| formula | symmetry | system | theory | result |
|---|---|---|---|---|
| tetragonal AlZnLa6C2 | No. 123 | - | PBEsol | volumetric mass density 5.857 g/cm3; average nearest-neighbour interatomic distance 2.773 Å; cell parameter a 5.130 Å; lattice parameter c 10.23 Å; average of the 12 shortest interatomic distances from the Al site 3.622 Å |
| thortveitite-type magnesium diarsenate | No. 12 | ε_biax = +3% in the (010) plane, all other strains zero | PBEsol | energy difference ΔE with respect to the unstrained lattice 15.23 meV/atom; mean in-plane stress (negative in compression) 6.346 GPa |
| trigonal caesium hexafluorotitanate | No. 164 | +2.4% uniaxial deformation along [1-100], cell otherwise fixed | PBEsol | energy difference ΔE with respect to the unstrained lattice 0.877 meV/atom; axial stress under uniaxial loading (tensile positive) 1.047 GPa |
| CaTlScN2 | R3m | - | PBEsol | mean atomic volume 16 Å3/atom |